{"formula": "bare α-Al2O3(0001)", "case": "surface O atom (bonded to Al, and to Si of the adsorbate; 1.0 Å above the adsorbate-free surface's top heavy atom) beside reacted SiHCl3 (split into Cl2HSi (on Al and O) and Cl (on Al)), coverage 0.73 per nm²", "xc": "r2SCAN+rVV10", "remark": "other products may be lower", "bond distance R(O–Al) [Å]": 1.84, "oxygen–silicon bond distance to the adsorbate [Å]": 1.58}